compound & system & theory & remark & Q$_{Bader}$ of O (ground state) [e] & final-state Bader charge of O, including the core-hole charge [e] \\
\hline
amorphous SiO$_{2}$ with a surface OH density of 4.1 nm⁻² & surface O atom (bonded to Si, and to Si of the adsorbate; accepting an H bond from O; 1.1 Å below the adsorbate-free surface's top heavy atom) beside reacted SiCl2 (inserted into a surface Si-O bond), adsorbed at an areal density of 0.69/nm² & r2SCAN on r2SCAN+rVV10 geometries & one small patch, and a learned potential made the glass; the surface is metastable, as it has a lower form; other products may be lower & -1.62 & -0.92 \\